Computed values

rhombohedral ScSb3Te6 in R-3m; r2SCAN+rVV10; electron density-of-states effective mass: 1.3 m_0; effective conduction band density of states (300 K): 3.8e+19 cm^-3; energy separation to the next conduction band: 0.00 eV; hole effective mass: 0.54 m_0; hole density-of-states effective mass: 1.2 m_0; effective density of states for holes at T = 300 K: 3.4e+19 cm^-3
monoclinic BaAgZnF7 in P2_1/c; r2SCAN; electron density-of-states effective mass: 14 m_0; effective conduction band density of states (300 K): 1.3e+21 cm^-3; energy offset of the next same-spin conduction band: 0.00 eV; hole effective mass: 16 m_0; hole density-of-states effective mass: 14 m_0; effective density of states for holes at T = 300 K: 1.3e+21 cm^-3
triclinic MgFeV(P2O7)2 in P1; r2SCAN+U; electron density-of-states effective mass: 33 m_0; effective conduction band density of states (300 K): 4.8e+21 cm^-3; energy offset of the next same-spin conduction band: 0.01 eV; hole density-of-states effective mass: 21 m_0; effective density of states for holes at T = 300 K: 2.4e+21 cm^-3; energy offset ΔE to the next same-spin valence band: 0.30 eV
monoclinic C6H8N2 in P2_1/c; r2SCAN+rVV10; electron density-of-states effective mass: 2.1 m_0; effective conduction band density of states (300 K): 7.7e+19 cm^-3; energy separation to the next conduction band: 0.00 eV; hole effective mass: 2.0 m_0; hole density-of-states effective mass: 2.0 m_0; effective density of states for holes at T = 300 K: 7.4e+19 cm^-3
orthorhombic Zr3O3N2 in Cmc2_1; r2SCAN; electron density-of-states effective mass: 3.7 m_0; effective conduction band density of states (300 K): 1.8e+20 cm^-3; energy separation to the next conduction band: 0.00 eV; hole effective mass: 2.3 m_0; hole density-of-states effective mass: 4.8 m_0; effective density of states for holes at T = 300 K: 2.6e+20 cm^-3
LiHf2N3 in Cmcm; r2SCAN; electron density-of-states effective mass: 0.40 m_0; effective conduction band density of states (300 K): 6.3e+18 cm^-3; energy separation to the next conduction band: 1.51 eV; hole effective mass: 0.39 m_0; hole density-of-states effective mass: 1.0 m_0; effective density of states for holes at T = 300 K: 2.5e+19 cm^-3
rhombohedral Mg2CrV3O8 in R-3; r2SCAN+U; electron density-of-states effective mass: 13 m_0; effective conduction band density of states (300 K): 1.1e+21 cm^-3; energy offset of the next same-spin conduction band: 0.00 eV; separation between the spin-up and spin-down conduction band minima: 0.72 eV; hole effective mass: 7.2 m_0; hole density-of-states effective mass: 8.5 m_0
monoclinic SbPO2Cl6 in P2_1/c; r2SCAN+rVV10; electron density-of-states effective mass: 2.0 m_0; effective conduction band density of states (300 K): 7e+19 cm^-3; energy separation to the next conduction band: 0.02 eV; hole effective mass: 6.3 m_0; hole density-of-states effective mass: 7.0 m_0; effective density of states for holes at T = 300 K: 4.7e+20 cm^-3
C12H28BrN in I-4; r2SCAN+rVV10; electron density-of-states effective mass: 1.0 m_0; effective conduction band density of states (300 K): 2.5e+19 cm^-3; energy separation to the next conduction band: 1.19 eV; hole effective mass: 25 m_0; hole density-of-states effective mass: 18 m_0; effective density of states for holes at T = 300 K: 1.9e+21 cm^-3
trigonal RbMnSbCl6 in P312; r2SCAN+U+rVV10; electron density-of-states effective mass: 3.2 m_0; effective conduction band density of states (300 K): 1.4e+20 cm^-3; energy offset of the next same-spin conduction band: 0.02 eV; hole effective mass: 31 m_0; hole density-of-states effective mass: 19 m_0; effective density of states for holes at T = 300 K: 2e+21 cm^-3
orthorhombic Cs2Li2HfTe4 in C222; r2SCAN+rVV10; electron density-of-states effective mass: 1.0 m_0; effective conduction band density of states (300 K): 2.7e+19 cm^-3; energy separation to the next conduction band: 0.25 eV; hole effective mass: 0.78 m_0; hole density-of-states effective mass: 0.76 m_0; effective density of states for holes at T = 300 K: 1.7e+19 cm^-3
monoclinic Cs2Rb2PuO6 in C2/m; r2SCAN; electron density-of-states effective mass: 42 m_0; effective conduction band density of states (300 K): 6.8e+21 cm^-3; energy separation to the next conduction band: 1.09 eV; hole effective mass: 4.0 m_0; hole density-of-states effective mass: 8.2 m_0; effective density of states for holes at T = 300 K: 5.9e+20 cm^-3
rhombohedral Tl2BaZnF6 in R-3; r2SCAN; electron density-of-states effective mass: 1.2 m_0; effective conduction band density of states (300 K): 3.1e+19 cm^-3; energy separation to the next conduction band: 0.94 eV; hole effective mass: 4.2 m_0; hole density-of-states effective mass: 6.9 m_0; effective density of states for holes at T = 300 K: 4.5e+20 cm^-3
Rb2MoF6 in P-3m1; r2SCAN+U; electron density-of-states effective mass: 6.8 m_0; effective conduction band density of states (300 K): 4.4e+20 cm^-3; energy offset of the next same-spin conduction band: 3.44 eV; separation between the spin-up and spin-down conduction band minima: 1.04 eV; hole effective mass: 15 m_0; hole density-of-states effective mass: 12 m_0
Sr2TeS in P4/mmm; r2SCAN+rVV10; electron density-of-states effective mass: 0.49 m_0; effective conduction band density of states (300 K): 8.6e+18 cm^-3; energy separation to the next conduction band: 0.00 eV; hole effective mass: 0.67 m_0; hole density-of-states effective mass: 1.1 m_0; effective density of states for holes at T = 300 K: 3e+19 cm^-3
triclinic C17H11NO4 in P-1; r2SCAN+rVV10; electron density-of-states effective mass: 16 m_0; effective conduction band density of states (300 K): 1.6e+21 cm^-3; energy separation to the next conduction band: 0.01 eV; hole effective mass: 5.4 m_0; hole density-of-states effective mass: 8.2 m_0; effective density of states for holes at T = 300 K: 5.9e+20 cm^-3